Computed values

crystal, system, theory, nearest-neighbor distance averaged over all atoms [Å], thickness d from the bottommost to the topmost atom [Å], a-axis length [Å], average Ta-site bond length (6 nearest neighbors) [Å]
tantalum disulfide, nanosheet, GGA-PBEsol, 2.457, 3.064, 3.328, 2.457